compound  symmetry  case  functional  remark  result
theta-aluminium oxide  C2/m  complex formed by a substitutional fluorine impurity at the oxygen site and a substitutional fluorine impurity at the oxygen site (FO–FO), charge +1, spin 1/2, on the O site with 3 Al at a mean 1.83 Å and the O site with 3 Al at a mean 1.79 Å, about C1 symmetry  DD-PBE0 on HSE06 geometries  this charge is never the stable one  net spin magnetization summed over all Al sites 0.60 electrons; net spin magnetization summed over all F sites 0.17 electrons; net spin magnetization summed over all O sites 0.23 electrons
HZO  Pc  complex formed by a substitutional aluminum impurity at the zirconium site and a substitutional fluorine impurity at the oxygen site (AlZr–FO), polar orthorhombic phase, Hf and Zr in alternate (001) planes, charge -1, spin 1/2, on the O site with 1 Hf and 2 Zr at a mean 2.11 Å, about C1 symmetry  r2SCAN on HSE06 geometries  -  net spin magnetization summed over all Al sites 0.00 electrons; net spin magnetization summed over all F sites 0.05 electrons; net spin magnetization summed over all Hf sites 0.17 electrons; net spin magnetization summed over all O sites 0.27 electrons; net spin magnetization summed over all Zr sites 0.51 electrons
aluminum nitride  -  complex formed by a substitutional germanium impurity at the aluminum site and a substitutional zirconium impurity at the aluminum site (GeAl–ZrAl), charge -1, spin 1/2, about Cs symmetry  PBEsol on HSE06 geometries  -  net spin magnetization summed over all Al sites 0.17 electrons; net spin magnetization summed over all Ge sites 0.13 electrons; net spin magnetization summed over all N sites 0.27 electrons; net spin magnetization summed over all Zr sites 0.43 electrons